DFT results

[RPBE//r²SCAN+rVV10] α-cristobalite SiO2(101) at a single-silanol coverage of 4.9 groups/nm², etch step (*O)TiF3 + HF(g) → *OH + TiF4(g) (HF breaking the last Ti-O back bond; once the site has reacted with 2 HF; Ti in place of the reacting Si atom; the site also has a dative bond to *OH), 1.63 nm² slab model (remark: r2SCAN+rVV10 missed its lab check on barriers; a higher saddle may lie on the way): activation barrier relative to the adsorbed reactants = 1.11 eV, energy of the transition state with respect to the infinitely separated reactants = 0.82 eV, reverse activation barrier with respect to the adsorbed final state = 0.94 eV
[ωB97M-V//ωB97X-D3(BJ)] gas-phase ion-pair formation e⁻ + GaCl(NEtMe) → Ga(NEtMe)⁺ + Cl⁻ + e⁻ (remark: not checked against measurements): thermochemical threshold at 0 K = 6.13 eV
[scalar-relativistic CCSD(T)] isolated neutral F–Ir diatomic system, lowest electronic state found, head-on collision, vs. center-of-mass energy (remark: not checked against measurements; lacks spin-orbit coupling, which matters here): minimum approach distance at an energy of 1 eV = 1.434 Å, minimum approach distance at an energy of 3 eV = 1.385 Å, minimum approach distance at an energy of 10 eV = 1.278 Å, minimum approach distance at an energy of 30 eV = 1.124 Å, minimum approach distance at an energy of 100 eV = 0.906 Å, minimum approach distance at an energy of 300 eV = 0.703 Å
[HSE06] baddeleyite-type HfO2, Co_Hf center, charge -2, spin 3/2, about C1 symmetry, nucleus: O with 3 Hf at 2.09 to 2.20 Å and 1 Co at 2.27 Å, 2.27 Å from the atom with the most spin: ¹⁷O A_iso = -8.47 MHz, A_dip(¹⁷O) (A∥ = A_iso + 2A_dip) = -2.30 MHz, e²qQ/h for ¹⁷O = 0.34 MHz, EFG asymmetry (V_xx − V_yy)/V_zz = 0.60, Voronoi atomic spin population ρ = 0.028 electrons, integrated s spin density inside the atomic PAW sphere = 0.003 electrons
[r2SCAN] Rh [Fm-3m], freestanding 1.14-nm-thick (100)-oriented thin film, 6-atomic-layer slab, ordered H adsorption on the top side at a coverage of 6.9 × 10¹⁴ atoms/cm², conduction along [011] at 300 K (remark: not checked against measurements): conductance per unit width in the ballistic limit = 20.7 G₀/nm, ballistic conductance per unit cross-sectional area = 1.40 ×10¹⁵ S/m², specific ballistic conductance (G/A) divided by its bulk value = 0.606, conductivity relative to bulk at the same constant relaxation time = 0.429, ballistic conductance normalised by that of the bare film for the same transport direction = 0.761
[B2GP-PLYP-D3(BJ)//ωB97X-D3(BJ)] the gas-phase dissociative ionization e⁻ + SeCl(NEtMe) → SeCl + NEtMe⁺ (rearranged) + 2 e⁻ (remark: not checked against measurements): thermochemical threshold at 0 K = 7.52 eV
[PBEsol] interstitial B at the Σ11 (113)[1-10] symmetric tilt grain boundary in fluorite NiSi2, one solute atom per 0.72 nm² (remark: not checked against measurements): change in Griffith work of interfacial separation per solute atom (Rice-Wang, negative if embrittling), solute kept at the site where cleavage finds it = 0.91 eV
[harmonic transition-state theory on r²SCAN+rVV10//rev-vdW-DF2] reaction Ta(NH3)Cp(CO)2* → Ta(NH3)Cp(CO)* + CO* on N-terminated ε-TaN(10-11) (remark: the same calculation in rev-vdW-DF2 missed its lab check on barriers; a bond is so stretched that an adsorbate may be little more than its pieces; a pose with a barely broken bond is lower; the barrier may be far too high, as the path may not begin at the reactant's lowest pose; an earlier saddle may be higher): decadic logarithm of the forward rate coefficient in s⁻¹ at 200 °C = 9.2, decadic logarithm of the forward rate coefficient in s⁻¹ at 300 °C = 9.8, decadic logarithm of the forward rate coefficient in s⁻¹ at 400 °C = 10.2
[r²SCAN-D4//ωB97X-D3(BJ)] gas-phase dissociative electron attachment e⁻ + BiPh3 → BiPh2⁻ + Ph (remark: not checked against measurements): thermochemical threshold at 0 K = 0.94 eV
[optB88-vdW//rev-vdW-DF2] reaction Ru(CH3C(O)CC(CH3)O)(acac)(CO)2* → Ru(acac)(CO)2* + CH3C(O)CC(CH3)O* on Al-terminated RuAl(100), acac: acetylacetonate (remark: this method puts whole depositions too far uphill; a bond is so stretched that an adsorbate may be little more than its pieces): energy of reaction with all species adsorbed separately = -1.28 eV
[r²SCAN with HSE06 band edges] rutile SnO2 [P42/mnm], interstitial W (remark: a lower state may be missing; the guest may have taken a host atom's site; a further charge may be stable): maximum stable charge state = 6 e
[HSE06 on r²SCAN geometries] a-InGaZnO4 obtained at a quenching rate of 3 K ps⁻¹, In atom (bonded to 6 O; 3.92 Å from the defect) (the lower in coupling of 2 such) at an O vacancy holding one H (charge +1; as H on metal; the missing O was bonded to 2 In and 1 Ga; nearest metals Ga at 1.8 Å, In at 2.0 Å, In at 2.4 Å, Zn at 3.2 Å and Zn at 3.3 Å) (remark: such values missed their lab check, which had only other elements; a learned potential made the glass): indium-115 quadrupolar coupling C_Q = -224 MHz
[PBEsol + Boltzmann transport with a constant mean free path] LaPdCd2 [Cmcm], DFT-r2SCAN optimised structure, a_0 < c_0 < b_0 (remark: the same calculation in r2SCAN missed its lab check; a component's sign depends on the scattering that is assumed; so anisotropic that a polycrystal's value can lie far from the mean): initial slope dρ_H/dB of the ordinary Hall resistivity for B ∥ a at 295 K (negative if electron-like) = 2.40 ×10⁻¹⁰ m³/C, low-field Hall coefficient R_0 for H ∥ b at T = 295 K = 4.03 ×10⁻¹⁰ m³/C, ordinary weak-field Hall coefficient at 295 K with the field along the c axis (negative for electron-like carriers) = 4.15 ×10⁻¹⁰ m³/C, direction-averaged initial slope dρ_H/dB of the ordinary Hall resistivity at 295 K (negative if electron-like) = 3.52 ×10⁻¹⁰ m³/C
[ωB97M-V//r²SCAN+rVV10] amorphous Al2O3 surface with an OH density of 7.2 nm⁻², Mo(CO)6 adsorbed on a full inhibitor layer of ethanol (bound by EtOH + OH* → C2H5O* + H2O; 5.4 per nm²), less one molecule per cell,, slab cell with a surface area of 1.11 nm² (remark: not checked against measurements; one patch of a glass that a learned potential made; the slab has a lower form): molecular adsorption energy (negative if bound) = -0.81 eV
[scalar-relativistic r²SCAN] isolated neutral Cl–Ca diatomic system, lowest electronic state found, head-on collision, vs. center-of-mass energy (remark: not checked against measurements): minimum approach distance at an energy of 1 eV = 1.745 Å, minimum approach distance at an energy of 3 eV = 1.676 Å, minimum approach distance at an energy of 10 eV = 1.513 Å, minimum approach distance at an energy of 30 eV = 1.269 Å, minimum approach distance at an energy of 100 eV = 0.959 Å, minimum approach distance at an energy of 300 eV = 0.712 Å
[DD-RSH-CAM] bixbyite Sc2O3, Cu_Sc center, 8a site, CN = 6 (O), d_avg = 2.12 Å (remark: a further charge may be stable; this method missed its lab check): maximum stable charge state = 2 e, lower end of the stable charge-state range = -2 e
[r2SCAN] amorphous Ga-Zn oxide (Ga:Zn = 1:5), O atom (bonded to 1 Ga and 2 Zn; 2.90 Å from the defect) (the lower in shift of 2 such) at an O vacancy holding one H (charge -1; as H on metal; the missing O was bonded to 1 Ga and 2 Zn; nearest metals Zn at 1.8 Å, Zn at 2.1 Å, Zn at 2.7 Å, Zn at 2.7 Å and Ga at 2.9 Å) (remark: not checked against measurements; a learned potential made the glass; metals trap two of the electrons, and in HSE06 such forms are almost never as stable as charge +1; without the cell's charged background, about 0.2 eV higher per unit of positive charge; with the core hole its sign may differ): initial-state O 1s binding energy relative to the average for oxygen in the defect-free film = -0.45 eV, initial-state O 1s core-level binding energy shift relative to the same atom in the defect-free structure = 0.07 eV
[ωB97M-V//ωB97X-D3(BJ)] gaseous ZrEtCl, name: chloro(ethyl)zirconium (remark: a ground state's spin is unsure): proportion of Zr 4d character in the vertically ionised molecular orbital = 47 %, proportion of Zr 5s character in the vertically ionised molecular orbital = 43 %, contribution from outside the free atoms' occupied shells to the orbital emptied by vertical ionisation = 5 %, root-mean-square orbital radius r_rms of the electron removed by vertical ionization = 1.8 Å
[rev-vdW-DF2//r²SCAN+rVV10] BuNH2 adsorbed on bare α-MoO3(010), coverage 0.77 × 10¹⁴ cm⁻², molecular state: electronic adsorption energy ΔE_ads, exothermic negative = -0.53 eV
[PBE0-D3(BJ)/SMD//B3LYP-D4] In–P bond cleavage in In(OH)2(H2O)-PH2 (a cluster model of InP) by HCl in aqueous solution, with 3 extra waters treated explicitly, 1 mol L⁻¹ preassembled etchant, metal first coordinates the incoming group (remark: this method missed its lab check; includes the metal's uptake of water; the metal may hold too few waters): Gibbs free energy of the product complex relative to the separated reactants at 25 °C = -29.6 kJ mol⁻¹
[ωB97X-D3(BJ)] gaseous BMe(OtBu)⁺, singlet, cation of: (tert-butoxo)(methyl)boron: central atom–ligand distance d(B–C) = 1.512 Å, r(B-O) = 1.219 Å, angle between the B–C and B–O bonds = 180 deg
[PBEsol + Boltzmann transport with a constant relaxation time] Ni3InN [Pm-3m], r2SCAN structure (remark: the same calculation in r2SCAN missed its lab check on Hall coefficients for a constant mean free path): low-field ordinary Hall constant at 295 K (positive if hole-like) = 7.74 ×10⁻¹⁰ m³/C
[HSE06] 4H-SiC, B_C–F_C complex, 4H polytype, charge +1, spin 1/2, on the quasi-cubic site of C and the quasi-cubic site of C, about C1 symmetry, nucleus: F with 2 Si at 1.84 to 1.86 Å, part of the defect, 2.54 Å from the atom with the most spin (remark: this charge is never the stable one; in a test radical the isotropic part was over 25% off the all-electron value): ¹⁹F principal hyperfine coupling constant (smallest in magnitude) = 1454 MHz, ¹⁹F principal hyperfine coupling constant (intermediate in magnitude) = 1457 MHz, principal value of A(¹⁹F) with the largest magnitude = 1629 MHz, core contribution to the ¹⁹F Fermi-contact hyperfine coupling = -7.05 MHz
[r2SCAN] wurtzite AlN with B on 25% of the cation sites, with the dopants confined to every second basal plane, stress-free, Al36B12N48 cell (remark: not checked against measurements): cell length a = 3.013 Å, c-axis length = 4.767 Å
[r²SCAN-D4/SMD//B3LYP-D4] HF-induced splitting of Si(CH3)(OH)2-NHSiH3 (SiCN model cluster) at its Si–N bond with H3O⁺ as co-reactant under aqueous conditions, 3 more waters included explicitly, 1 mol dm⁻³ etchant with its components already associated, proceeds associatively (remark: this method missed its lab check; ωB97M-V's Si-N barriers are far below those from measured etch rates): effective activation Gibbs energy at 25 °C (maximum rise above the lowest preceding minimum, reactants included) = 23.2 kJ mol⁻¹, per-bond log10 TST rate (rate in s⁻¹) for 1 M preassociated etchant at T = 25 °C = 8.7
[rev-vdW-DF2//r²SCAN+rVV10] a-Si3N4 with 4.3 NH2/nm² and 4.3 NH/nm², full inhibitor layer of hexafluoroacetylacetone (enol) (bound by Hhfac + NH2* → C5HO2F6* + NH3), 1.7 molecules per nm² in a 1.16 nm² surface cell (remark: r2SCAN+rVV10 missed its lab check on layers' densities and losses; one patch of a glass that a learned potential made; the slab has a lower form): average reaction energy per molecule = -0.56 eV, reaction energy for re-adsorption of the most weakly bound molecule = -0.54 eV
[transition-state theory on rev-vdW-DF2//r²SCAN+rVV10] clean, fully strained Si0.75Ge0.25(001)-2×1, lattice-matched in plane to Si (strain −1.0%), reaction Si2H6(g) → Si2H5* + H* (dissociative adsorption) at the two atoms of one dimer (bare Ge and bare Ge), lateral cell area of 2.36 nm² (remark: r2SCAN+rVV10 missed its lab check on barriers; one random arrangement of the alloy): log10[k(800 °C)/s⁻¹], starting from the adsorbed state = 9.1, log10[k(1000 °C)/s⁻¹], starting from the adsorbed state = 9.5
[rev-vdW-DF2] SiI2 bound to the silicon-terminated (10-11) face of hexagonal-phase MoSi2 (remark: this method missed its lab check; the surface itself rearranges): adsorbate binding energy (negative = attractive) = -2.69 eV, formation energy referenced to gas-phase HI, SiH4 and H2 = -2.78 eV
[r²SCAN ΔSCF] amorphous In-Ga-O with In:Ga = 3:1, O atom (neighbours Ga at 1.81 Å (which has 4 O), In at 2.06 Å (5 O), In at 2.37 Å (6 O); 2.35 Å from the defect) at interstitial H (charge -1; as H on metal; nearest metals In at 1.8 Å, In at 2.0 Å, Ga at 2.8 Å, In at 3.0 Å and Ga at 3.1 Å) (remark: not checked against measurements; a learned potential made the glass; usually not the lowest form at this charge; without the cell's charged background, about 0.2 eV higher per unit of positive charge): O 1s core-level binding energy shift relative to the O average in the defect-free film = -0.55 eV
[r²SCAN+rVV10] wurtzite GaN alloyed with Zn and W at 25% and 8.33% of the cation sites, respectively, relaxed lattice parameters and positions (zero stress), one Ga32Zn12W4N48 SQS, no configurational averaging (remark: the gap is narrow, which makes responses unsure): mean Born effective charge of Ga, ⊥ c = 2.75 e, mean c-axis Born effective charge of Ga = 2.87 e, mean Born effective charge of W, ⊥ c = 3.43 e, mean c-axis Born effective charge of W = 4.07 e, mean Born effective charge of Zn, ⊥ c = 1.96 e, mean c-axis Born effective charge of Zn = 2.09 e
[RPBE ΔSCF on r²SCAN+rVV10 geometries] gaseous N-methylmethanimine (MeNCH2), C atom (bonded to 3 H and N), isolated, in vacuum: carbon 1s ionisation energy referred to the vacuum level and calibrated against one measured line = 291.55 eV, C 1s BE shift from C with 4 bonded H neighbors in CH4 vapor = 0.71 eV
[PBEsol ΔSCF on HSE06 geometries] a-HfO2 on a-SiO2, Hf atom (bonded to 5 O at 1.94 to 2.24 Å and 1 Si at 2.86 Å; 2.0 Å from the defect's centre; 1.2 Å into the amorphous HfO2 from the interface) at an O vacancy (charge 0; 0.3 Å into the amorphous HfO2 from the interface) in a stack (remark: atoms' shifts narrowly missed their lab check; one small model of the interface; the frozen core made Hf's shifts 21% too large in test molecules): ΔE_B(Hf 4f) referenced to the average line position inside the a-HfO2 layer without the defect = -0.30 eV, initial-state component of the Hf 4f binding-energy shift, referenced to the average peak position inside the pristine a-HfO2 = -0.30 eV, Hf 4f binding energy shift arising from final-state effects, relative to the average line inside the amorphous HfO2 in the absence of the defect = 0.00 eV